Computed values

At the revTPSS level, Al2BaMg2 [Cm] (remark: doubtful: it includes the strain energy of another functional's geometry) shows a formation enthalpy of -0.07 eV per atom.